r2SCAN predicts that the (101) surface of CaRh2Ge2 (I4/mmm) (ending in Rh over Ge) has a workfunction of 4.87 eV. r2SCAN gives the (1-12) facet of triclinic La<sub>4</sub>Co<sub>3</sub>MnO<sub>12</sub> (P-1, #2) (terminated by 4 O, with O beneath) a workfunction of 4.89 eV. r2SCAN gives the (100) facet of monoclinic Ba<sub>2</sub>Ni<sub>5</sub>Ge<sub>4</sub> (C2/m, #12) (Ba-terminated, with Ni beneath) a workfunction of 2.95 eV. r2SCAN predicts that the (001) facet of monoclinic TaW<sub>8</sub>Mo<sub>3</sub> (C2/m, #12) (W<sub>2</sub>Mo-terminated, with TaW<sub>2</sub> beneath) has a workfunction of 4.72 eV. r2SCAN gives the (100) facet of monoclinic Y<sub>2</sub>Sc<sub>3</sub>Rh<sub>2</sub> (C2/m, #12) (terminated by half a plane of Sc, with Sc and YRh beneath) a workfunction of 3.26 eV. r2SCAN gives the (110) facet of orthorhombic MnFeAl<sub>2</sub> (Pmmm, #47) (MnFeAl<sub>2</sub>-terminated, with MnFeAl<sub>2</sub> beneath) a workfunction of 4.42 eV. r2SCAN gives the (001) facet of ε-Ag<sub>3</sub>Sn (terminated by 2 Ag, with AgSn beneath) a workfunction of 4.30 eV. r2SCAN predicts that the (101) facet of tetragonal MgPt<sub>5</sub>As (P4/mmm, #123) (Pt-terminated, with Pt and MgAs beneath) has a workfunction of 4.90 eV. r2SCAN gives the (0001) facet of hexagonal YZnGe (P6<sub>3</sub>/mmc, #194) (Y-terminated, with Zn beneath) a workfunction of 3.46 eV. r2SCAN predicts that the (101) facet of tetragonal SrPtGe<sub>3</sub> (I4mm, #107) (terminated by half a plane of Sr, with Ge beneath) has a workfunction of 2.92 eV. r2SCAN gives the (110) facet of A15 Nb<sub>3</sub>Al (Pm-3n, #223) (Nb-terminated, with Nb and Nb beneath) a workfunction of 3.69 eV. r2SCAN gives a (103)-oriented surface of tetragonal Rh₂Si₂Tb (I4/mmm) (terminated by Rh over Si) a workfunction of 4.20 eV. r2SCAN predicts that the (001) facet of orthorhombic Mo<sub>2</sub>RhIr (Pmm2, #25) (Rh-terminated, with Mo beneath) has a workfunction of 4.76 eV. r2SCAN gives the (100) surface of Y2PdCuAl4 (Amm2) (ending in half a plane of Al over Al and YPd) a workfunction of 4.09 eV. r2SCAN gives the (011) facet of orthorhombic La<sub>3</sub>Al<sub>11</sub> (Immm, #71) (Al-terminated, with Al and La beneath) a workfunction of 3.94 eV. r2SCAN gives the (101) surface of LaCr4Al8 (I4/mmm) (ending in Al over Al and Cr2Al2) a workfunction of 4.40 eV.